Simulation summary

[HSE06+D3(BJ)] trigonal ordered In0.125Ga0.875Te0.375Se0.625 (P3m1, trigonal), substitutional tin impurity at the gallium site (Sn_{Ga}) (site 3 of 7), 1 in 21 (remark: doubtful): total spin magnetic moment of the cell = 1 μB
[r²SCAN+rVV10] tetragonal ordered RbSr0.5Ca0.5As (P-4m2, tetragonal), neutral strontium vacancy defect (Vac_{Sr}), 24-atom cell: total spin magnetic moment of the cell = 2 μB, maximum local spin moment = 0.317 μB
[HSE06+D3(BJ)] Zr2Sn3S10 (P-3m1), Bi substituting for Sn (site 2 of 2), 1 in 9 (remark: doubtful): total spin magnetic moment of the cell = 0.500 μB, maximum local spin moment = 0.049 μB
[r²SCAN+rVV10] RbMgCrF6 (P312), K substituting for Rb, 16.7% K: total spin magnetic moment of the cell = 18 μB, maximum local spin moment = 2.552 μB
[vdW-DF-C09] Tl3CO3F (P63/m), B substituting for C, 1 in 4 (remark: doubtful: the moment doesn't fit the electron count, so bands are partly filled on this k-mesh): total spin magnetic moment of the cell = 0.875 μB, maximum local spin moment = 0.204 μB
[LDA] cubic VCsF3, neutral fluorine vacancy defect (Va_{F}), 40-atom cell (remark: doubtful): total spin magnetic moment of the cell = 0.204 μB, maximum local spin moment = 2.942 μB
[PBEsol+D3] orthorhombic InMg2PN4 (Pmn21, orthorhombic), substitutional germanium impurity at the indium site (Ge_{In}), 1 in 8: total spin magnetic moment of the cell = 0.926 μB, maximum local spin moment = 0.281 μB
[vdW-DF-C09] LiFePO4 (Cmcm), neutral O vacancy (3-fold site), 28-atom cell: total spin magnetic moment of the cell = 16 μB, maximum local spin moment = 3.656 μB
[HSE06] orthorhombic Co2SrGeN (Cmcm, orthorhombic), neutral cobalt on the germanium site (Co_{Ge}), 30-atom cell (remark: doubtful: the cells may be in different spin or electronic states, so their differences needn't come from the stated change): total spin magnetic moment of the cell = 24.96 μB, maximum local spin moment = 2.198 μB
[HSEsol] CuIrCl6 (C2/m), neutral Ir vacancy, 32-atom cell: total spin magnetic moment of the cell = 7 μB, maximum local spin moment = 0.695 μB
[HSE06] trigonal Al2ScN3 (P3m1, trigonal), neutral scandium vacancy defect (Vac_{Sc}) (site 2 of 2), 48-atom cell (remark: doubtful): total spin magnetic moment of the cell = 3 μB
[mBEEF] CrHfCN (Cm), neutral N vacancy, 32-atom cell (remark: doubtful: the moment doesn't fit the electron count, so bands are partly filled on this k-mesh): total spin magnetic moment of the cell = 0.731 μB, maximum local spin moment = 2.777 μB
[PBEsol] LiFeTi2O6 (R3), neutral Li-on-Ti antisite (6-fold site), 40-atom cell (remark: not the ground state; doubtful: the moment doesn't fit the electron count, so bands are partly filled on this k-mesh): total spin magnetic moment of the cell = 14.77 μB, maximum local spin moment = 3.134 μB
[optB88-vdW] rhombohedral AlSc3O6 (R-3, rhombohedral), substitutional bromine impurity at the oxygen site (Br_{O}) (site 2 of 2), 1 in 24: total spin magnetic moment of the cell = 0.999 μB, maximum local spin moment = 0.276 μB
[HSE06] stannite Cu2ZnGeS4 (I-42m), Cd substituting for Ge, 1 in 4 (remark: doubtful): total spin magnetic moment of the cell = 2 μB
[BEEF-vdW] FeIn2Se4 (I-4), Bi substituting for Fe, 1 in 5: total spin magnetic moment of the cell = 15 μB, maximum local spin moment = 3.172 μB